First-principles data

Within r2SCAN meta-GGA, Y5Rh2Sn (space group I4/mcm) is found to have a permittivity at 633 nm (ε1) of -1.3 and a permittivity at 633 nm (ε2) of 18.
Within r2SCAN meta-GGA, La₂ScMg (space group P4/mmm, No. 123) is found to have a permittivity at 633 nm (ε1) of -10 and a permittivity at 633 nm (ε2) of 20.
Within r2SCAN meta-GGA, Y₈C₃OS₄ (space group R3̄m, No. 166) is found to have a permittivity at 633 nm (ε1) of 7.0 and a permittivity at 633 nm (ε2) of 4.3.
Ca2Pd5Al2Sn (space group P4/mbm) was studied in r2SCAN meta-GGA, where its permittivity at 633 nm (ε1) equals -8.9 and its permittivity at 633 nm (ε2) equals 13.
Within r2SCAN meta-GGA, Rh₆Zn₅As (space group Immm, No. 71) is found to have a permittivity at 633 nm (ε1) of 3.0 and a permittivity at 633 nm (ε2) of 19.
Within r²SCAN+rVV10, Zn₃SnSb₃ (space group R3̄, No. 148) is found to have a permittivity at 633 nm (ε1) of 8.7 and a permittivity at 633 nm (ε2) of 32.
Ag₂ZnGa (space group Fm3̄m, No. 225) was studied in r2SCAN meta-GGA, where its permittivity at 633 nm (ε1) equals -19 and its permittivity at 633 nm (ε2) equals 27.
Within r2SCAN meta-GGA, Sr₂RhGa₃ (space group P6₃/mmc, No. 194) is found to have a permittivity at 633 nm (ε1) of -0.73 and a permittivity at 633 nm (ε2) of 16.
Within r2SCAN meta-GGA, Ni2TeSe (space group Amm2) is found to have a permittivity at 633 nm (ε1) of -5.5 and a permittivity at 633 nm (ε2) of 14.
Within r2SCAN meta-GGA, Sc₄GeAs₂P (space group P2/m, No. 10) is found to have a permittivity at 633 nm (ε1) of 5.1 and a permittivity at 633 nm (ε2) of 9.8.
Within r2SCAN meta-GGA, Sc3Co2Ni (space group P4/mmm) is found to have a permittivity at 633 nm (ε1) of 2.6 and a permittivity at 633 nm (ε2) of 13.
DyCo₄B (space group P6/mmm, No. 191) was studied in r2SCAN meta-GGA, where its permittivity at 633 nm (ε1) equals -6.0 and its permittivity at 633 nm (ε2) equals 23.
BaHfIr (space group P4/nmm, No. 129) was studied in r2SCAN meta-GGA, where its permittivity at 633 nm (ε1) equals -1.7 and its permittivity at 633 nm (ε2) equals 19.
Y₂PSe (space group Pmmn, No. 59) was studied in r2SCAN meta-GGA, where its permittivity at 633 nm (ε1) equals 1.6 and its permittivity at 633 nm (ε2) equals 1.7.
Within r2SCAN meta-GGA, La3Ni2Ge7 (space group Cmmm) is found to have a permittivity at 633 nm (ε1) of -4.5 and a permittivity at 633 nm (ε2) of 21.
La₂GeSb (space group Cmcm, No. 63) was studied in r²SCAN+rVV10, where its permittivity at 633 nm (ε1) equals 8.0 and its permittivity at 633 nm (ε2) equals 13.
Nb3ZnC2 (space group P63/mmc) was studied in r2SCAN meta-GGA, where its permittivity at 633 nm (ε1) equals 1.2 and its permittivity at 633 nm (ε2) equals 29.
TiPtCu2 (space group P21/m) was studied in r2SCAN meta-GGA, where its permittivity at 633 nm (ε1) equals 6.8 and its permittivity at 633 nm (ε2) equals 27.
Within r2SCAN meta-GGA, Sr2Au6ZnAl (space group C2/m) is found to have a permittivity at 633 nm (ε1) of -9.2 and a permittivity at 633 nm (ε2) of 14.
Within r²SCAN+rVV10, Y₄AuTe₂S (space group P2/m, No. 10) is found to have a permittivity at 633 nm (ε1) of 2.0 and a permittivity at 633 nm (ε2) of 6.8.
rutile molybdenum dioxide (space group P4₂/mnm, No. 136) was studied in r²SCAN+U, where its permittivity at 633 nm (ε1) equals 0.35 and its permittivity at 633 nm (ε2) equals 3.4.
Within r2SCAN meta-GGA, LiScAgIn (space group F4̄3m, No. 216) is found to have a permittivity at 633 nm (ε1) of 7.2 and a permittivity at 633 nm (ε2) of 20.
SrCu₄As₃ (space group P4/mmm, No. 123) was studied in r2SCAN meta-GGA, where its permittivity at 633 nm (ε1) equals 7.2 and its permittivity at 633 nm (ε2) equals 11.
La₂Ir₄ZnGe₃ (space group P4̄m2, No. 115) was studied in r2SCAN meta-GGA, where its permittivity at 633 nm (ε1) equals 4.2 and its permittivity at 633 nm (ε2) equals 21.
Within r2SCAN meta-GGA, La6Mg23Bi (space group Fm-3m) is found to have a permittivity at 633 nm (ε1) of -12 and a permittivity at 633 nm (ε2) of 21.
L10 CrPt (space group P4/mmm) was studied in r2SCAN meta-GGA, where its permittivity at 633 nm (ε1) equals 12 and its permittivity at 633 nm (ε2) equals 19.
DyPt₂Ge₂ (space group I4/mmm, No. 139) was studied in r2SCAN meta-GGA, where its permittivity at 633 nm (ε1) equals -3.4 and its permittivity at 633 nm (ε2) equals 9.8.
Within r²SCAN+rVV10, Sr₂BiSe₄ (space group Pbam, No. 55) is found to have a permittivity at 633 nm (ε1) of 5.6 and a permittivity at 633 nm (ε2) of 1.4.
Ca₃CuGa₃Ge₂ (space group P6̄2m, No. 189) was studied in r2SCAN meta-GGA, where its permittivity at 633 nm (ε1) equals 8.4 and its permittivity at 633 nm (ε2) equals 39.
Within r2SCAN meta-GGA, Mn₆RhPt (space group P4/mmm, No. 123) is found to have a permittivity at 633 nm (ε1) of -1.3 and a permittivity at 633 nm (ε2) of 31.
Within r²SCAN+rVV10, Tl₄Br₃F₂ (space group C2/m, No. 12) is found to have a permittivity at 633 nm (ε1) of 2.4 and a permittivity at 633 nm (ε2) of 2.7.
Ta3V2W4 (space group P-3m1) was studied in r2SCAN meta-GGA, where its permittivity at 633 nm (ε1) equals -1.6 and its permittivity at 633 nm (ε2) equals 25.